- CuAu-ordered Ga₀.₅Al₀.₅As, gallium-site rhenium (Re_Ga), chemically ordered alloy: r²SCAN distance from the Re atom to its nearest neighbour, As (charge -1) 2.41 Å, displacement of the Re atom from the lattice site (charge -1) 0.04 Å
- luzonite-type Ga₀.₇₅Al₀.₂₅As, aluminum-site rhenium (Re_Al), chemically ordered alloy: DD-RSH-CAM distance from the Re atom to its nearest neighbour, As (charge 0) 2.39 Å, displacement of the Re atom from the lattice site (charge 0) 0.01 Å, distance from the Re atom to its nearest neighbour, As (charge -1) 2.39 Å, displacement of the Re atom from the lattice site (charge -1) 0.13 Å